β-Si3N4(0001) with 6.0 NH2 and 6.0 NH per nm², band of the antisymmetric N-H stretch of weakly hydrogen-bonded NH2 bonded to Si (one mode per cell) at the reacting site after the step N-H* + SiMe2(NMe2)2 → N-SiMe2(NMe2)* + HNMe2, 1.5 nm² cell by PBEsol (remark: such values missed their lab check in r2SCAN+rVV10; the product may have lower forms) => harmonic wavenumber 3515 cm-1
otherwise H-covered Si(110), band of the bend of SiH bonded to Ge and two Si (2 modes per cell) at the reacting site before the step Si2H6(g) → Si2H5* + H* (at two bonded surface atoms (bare Ge and bare Ge)), 1.3 nm² cell by rev-vdW-DF2 => intensity-weighted mean harmonic frequency 595 cm-1
amorphous SiO2 with a surface OH density of 4.1 nm⁻², band of the bend of OH bonded to Si (mixed with the motion of the slab's own bonds; Si-O stretch of OH bonded to Si; the 3rd highest in wavenumber of 4 such; one mode per cell) at the reacting site before the step O-H* + SiMe2(NMe2)2 → O-SiMe(NMe2)2* + CH4, cell covering 1.5 square nanometres by PBEsol (remark: such values missed their lab check in r2SCAN+rVV10; one small patch, and a learned potential made the glass; less sure, as it couples to atoms that were held) => harmonic wavenumber 853 cm-1
monoclinic HfO2 (P21/c), C on O's site next to interstitial H, charge +1, at a 3-fold site of O, C1 symmetry, local vibrational mode: the 3rd highest of 3, an asymmetric O-C-Hf stretch by HSE06 at r2SCAN's lattice (remark: its lab check passed, but had no case like this; may lie within the host's longitudinal optical band) => harmonic wavenumber 885 cm-1
alpha-aluminium oxide (R-3c), H–vacancy complex (H_i–V_Al), charge -2, C1 symmetry, local vibrational mode: the highest of 3, mainly a stretch of O-H by HSE06 at r2SCAN's lattice => harmonic wavenumber 3472 cm-1
otherwise H-terminated Ge(110), band of the bend of GeH bonded to three Ge (2 modes per cell) at the reacting site before the step SiH3CH3(g) → SiH2CH3* + H* (at two bonded surface atoms (bare Ge and bare Ge)), cell covering 1.4 square nanometres by PBEsol => intensity-weighted mean harmonic frequency 545 cm-1
m-zirconium oxide, N interstitial, charge +1, C1 symmetry, local vibrational mode: the only one by r2SCAN (remark: its lab check passed, but had no case like this) => harmonic wavenumber 884 cm-1, harmonic vibrational frequency with the defect's ¹⁴N replaced by ¹⁵N 869 cm-1, harmonic vibrational frequency with ¹⁸O substituted for ¹⁶O at an O site 1.45 Å from the defect N atom 869 cm-1
gaseous NHBr⁺, triplet, cation of: bromohydridonitrogen by ωB97X-D3(BJ) (remark: a ground state's spin is unsure) => harmonic vibrational frequency of mode 1 of 3 (ascending order) 770 cm-1, harmonic vibrational frequency of mode 2 of 3 (ascending order) 911 cm-1, harmonic vibrational frequency of mode 3 of 3 (ascending order) 3418 cm-1
4H-carborundum, H–vacancy complex (H_i–V_Si), 4H polytype, charge -3, Cs symmetry, local vibrational mode: the 3rd highest of 3 found about its light atoms, a bend or wag of H across its bond to C by r2SCAN (remark: further local modes may be missing) => harmonic wavenumber 1025 cm-1, harmonic frequency with ¹³C replacing one ¹²C atom 1.10 Å from the defect's H 1017 cm-1
AlN(0001), with NH2 on three in four of the top Al atoms and NH3 on the rest, band of the umbrella of NH3 bonded to Al (3 modes per cell), 1.0 nm² cell by rev-vdW-DF2 (remark: the slab has an unscreened polarization field) => intensity-weighted mean harmonic frequency 1243 cm-1
gaseous HfH3⁺, singlet, cation of: hafnium trihydride by ωB97X-D3(BJ) => harmonic vibrational frequency of mode 1 of 6 (ascending order) 491 cm-1, harmonic vibrational frequency of mode 2 of 6 (ascending order) 626 cm-1, harmonic vibrational frequency of mode 3 of 6 (ascending order) 626 cm-1, harmonic vibrational frequency of mode 4 of 6 (ascending order) 1880 cm-1, harmonic vibrational frequency of mode 5 of 6 (ascending order) 1880 cm-1, harmonic vibrational frequency of mode 6 of 6 (ascending order) 1908 cm-1